Calculated properties

CoNiTe4 (P21/c) was studied in vdW-DF-cx (remark: doubtful: it includes the strain energy of another functional's geometry), where its E$_{mix}$ (ref. NiTe$_2$ and CoTe$_2$, both Pa$\bar{3}$) equals -2.142 meV atom⁻¹.